Computed values

- ordered In0.5Ga0.5S (No. 140), Hg substituting for Ga (Hg_{Ga}), 1/8 substitution: SOGGA11 DOS within ~0.4 eV of EF 0.185 states/eV per atom
- Ni9Ga2As (No. 123), neutral vacant Ga site (Va_{Ga}), supercell size: 48 atoms: r2SCAN DOS within ~0.4 eV of EF 0.668 states/eV per atom, spin polarization around the Fermi energy -36.40 %, M_tot per cell 9.155 μB, largest on-site spin moment 0.498 μB
- Y4CN (No. 74), (110) surface, 5.0 Å thick film: r2SCAN DOS within ~0.2 eV of EF 0.716 states/eV per atom
- Y4AgSeS2 (No. 10), neutral Se antisite on the Ag site (Se_{Ag}), 32-atom cell, μi = μi(pure element): PBEsol E_f -3.7 eV